{"compound": "bare anatase TiO2(101)", "system": "surface Ti atom (bonded to 5 O, and to Cl of the adsorbate; 0.8 Å below the adsorbate-free surface's top heavy atom; one of 2 alike) beside intact adsorbed SiH2Cl2, coverage 0.86 per nm²", "method": "PBEsol ΔSCF on r2SCAN+rVV10 geometries", "remark": "its lab check passed, but had no case like this; at best metastable, as a reacted form is lower; less sure for a transition metal in a compound", "ΔBE(Ti 2p3/2) vs. the substrate peak [eV]": -0.10}